According to r2SCAN+rVV10, zinc blende Al0.75Sc0.25N with La on 16.7% of the cation sites (stress-free, one quasi-random Al28Sc12La8N48 cell) (remark: not checked against measurements) has a lattice constant a of 4.668 Å.

According to r2SCAN+rVV10//rev-vdW-DF2, Al/Ir-terminated IrAl(110) with adsorbed Al(CH3)F2 (remark: the same calculation in rev-vdW-DF2 missed its lab check) has an E_ads (negative if bound) of -2.31 eV and an energy of formation from Al(s), CH4(g), HF(g) and H2(g) of -4.34 eV.

According to HSE06, a C dangling bond (backed by three Si) near the interface of SiO2 on the polar faces of 4H-SiC (0.8 Å into the 4H-SiC from interface 2, the C face, (000-1), of 4H-SiC against SiO2, total charge 0, reaction: C• + H2 → C-H + H) (remark: one path at one site in one model; the H2 is bound to the site; the released atom ends up bonded, not free; a doubtful saddle; no saddle lies above both ends; this method missed its lab check) has an ETS − E(DB⁰) − E(H2, gas) of 1.14 eV.

According to r2SCAN+rVV10, NF3 on bare, buckled-dimer Si0.5Ge0.5(100) with p(2×2) periodicity (molecular adsorption, coverage 0.82 nm⁻²) (remark: one random arrangement of the alloy; at best metastable, as a reacted form is lower in r2SCAN+rVV10) has a shortest N-Si bond length between adsorbate and surface of 2.27 Å and a largest Δr(F–N) upon adsorption of -0.014 Å.

According to transition-state theory on rev-vdW-DF2//r2SCAN+rVV10, the reaction [C2H2O2]H* + RuO4 → [C2H2O2]ORuO2(OH)* at a full inhibitor layer of acetic acid (bound by AcOH + OH* → C2H3O2* + H2O; 0.7 per nm²) on methylated amorphous SiO2 as a model for SiOCH, with 2.8 Si–CH3 nm⁻² and 1.4 OH nm⁻² (surface cell area 1.45 nm², p = 10 Pa) (remark: not checked against measurements; one patch of a glass that a learned potential made; the slab may have a lower form; with estimated vibrations) has a log k (base 10, k in s⁻¹) for the surface reaction from the adsorbed state at 250 °C of -0.5.

At the ωB97M-V//ωB97X-D3(BJ) level, the gas-phase dissociation WCl5(OiPr)⁺ → WCl4(OiPr) + Cl⁺ (remark: not checked against measurements; the ion is at best metastable) shows an E_diss at 0 K of 5.48 eV.

At the HSE06 on r2SCAN geometries level, a Zn atom (bonded to 4 O; 3.82 Å from the defect) at an O vacancy (charge +2; the missing O was bonded to 2 In and 2 Zn; nearest metals Zn at 2.3 Å, In at 2.4 Å, Zn at 2.5 Å, In at 2.6 Å and Zn at 3.0 Å) in amorphous 5:1:6 indium-gallium-zinc oxide (remark: such values missed their lab check; a learned potential made the glass) shows a QCC C_Q for Zn-67 of 13.5 MHz.

At the r2SCAN ΔSCF level, an O atom (of a hydroxyl; neighbours Zn at 1.96 Å (which has 4 O), In at 2.30 Å (5 O), In at 2.49 Å (7 O); H at 0.984 Å; 0.98 Å from the defect) at interstitial H (charge -1; as a hydroxyl; nearest metals In at 2.3 Å, Zn at 2.3 Å, In at 2.4 Å, In at 2.5 Å and In at 2.9 Å) in In-Zn-O in the amorphous phase (In:Zn at. ratio 2:1) (remark: a learned potential made the glass; it may ionize in a larger cell; metals trap two of the electrons, and in HSE06 such forms are almost never as stable as charge +1; includes a lasting rearrangement of the glass; without the cell's charged background, about 0.2 eV higher per unit of positive charge) shows an O 1s core-level binding energy shift relative to the O average in the defect-free film of 1.10 eV.